rev-vdW-DF2 run on SnGe2SSe5 (space group Cm, no. 8) finished: volume = 24 Å³/atom
MACE-MPA-0 (machine-learned potential) run on sodium thorium antimonide (Na2ThSb2) (space group P-3m1, no. 164) finished: lowest optical phonon at the zone centre (negative if imaginary) = 86.14 cm⁻¹
r2SCAN meta-GGA run on YAu3Si2 (space group P6/mmm) finished: density of states within about 0.2 eV of the Fermi level = 0.386 states/eV per atom
r2SCAN meta-GGA run on intermetallic Co4Pd3 (space group R-3m, no. 166) finished: computed band gap = 0.0 eV
DFT (PBEsol) run on Hf4WCN4 (space group I4mm, no. 107) finished: formation energy = -1.4 eV/atom
SevenNet-l3i5 (machine-learned potential) run on intermetallic Co5PdPt2 (space group R3m, no. 160) finished: shear modulus (Hill average) = 55.91 GPa, Young's modulus (Hill average) = 150.5 GPa, elastic constant C11 = 345.4 GPa, elastic constant C12 = 188.4 GPa, elastic constant C13 = 89.11 GPa, elastic constant C33 = 177.0 GPa
r2SCAN meta-GGA run on barium vanadium oxide (BaV4O6) (space group P4/mmm, no. 123) finished: volume = 11 Å³/atom
DFT (PBEsol) run on Mg3Cd2ZnTe6 (space group P3m1) finished: elastic constant C13 = 26.81 GPa, elastic constant C33 = 68.62 GPa, elastic constant C44 = 10.82 GPa, Poisson's ratio (Hill average) = 0.351, longitudinal speed of sound in a polycrystal = 3.457 km/s, transverse speed of sound in a polycrystal = 1.656 km/s
HSE06 hybrid DFT run on copper indium oxide (Cu3InO6) (space group Cmmm, no. 65) (remark: doubtful) finished: computed band gap = 0.9 eV
r2SCAN meta-GGA run on ZnGa2SnN4 (space group Pm) finished: formation energy = -0.3 eV/atom
WC run on cesium lithium manganese chloride (Cs2LiMnCl6) (space group Fm-3m, no. 225) finished: magnetic moment = 0.4 μB/atom
AM05 run on TiMnAs (space group P-62m), spins up-up-down (remark: doubtful: the average over energy may be far from the value at the Fermi level itself, and can even change the other way) finished: density of states within about 0.2 eV of the Fermi level = 0.610 states/eV per atom
HSE06 hybrid DFT run on niobium molybdenum tin germanide (Nb3Mo3SnGe) (space group R3, no. 146) finished: bulk modulus = 220 GPa
DFT (PBEsol) run on intermetallic Zr2Co2Ni (space group Immm, no. 71) finished: volume = 15 Å³/atom
DFT (PBEsol) run on CuAgSi4P6 (space group Cm, no. 8) finished: formation energy = -0.2 eV/atom
HSE06 hybrid DFT run on LaRuFeSi2 (space group I-4m2) finished: elastic constant C33 = 151.1 GPa, elastic constant C44 = 75.40 GPa, Poisson's ratio (Hill average) = 0.212, longitudinal speed of sound in a polycrystal = 5.797 km/s, transverse speed of sound in a polycrystal = 3.506 km/s, elastic Debye temperature = 449.2 K